Simulation summary

UOF2 in Cmcm
functional: DFT-r2SCAN
heat of formation: -3.86 eV atom⁻¹
lab value: UOF2 (phase not stated): formation enthalpy = -1504.6 kJ/mol (298.15 K)

ScZrTaB6 in P-6m2
functional: DFT-r2SCAN
heat of formation: -0.98 eV atom⁻¹

copper trifluoride in R3̄c
functional: DFT-r2SCAN
heat of formation: -1.66 eV atom⁻¹

PbLa2MnO6 in R3
functional: r2SCAN+U
heat of formation: -2.63 eV atom⁻¹

ThMnGe in P4/nmm
functional: DFT-r2SCAN
heat of formation: -0.57 eV atom⁻¹

P₂S₂I₄ in C2/m
functional: r2SCAN+D4
heat of formation: -0.10 eV atom⁻¹

K₃CuO₂ in P4₂/mnm
functional: DFT-r2SCAN
heat of formation: -1.18 eV atom⁻¹

LiMnGa₂O₅ in C2/m
functional: r2SCAN+U
heat of formation: -2.16 eV atom⁻¹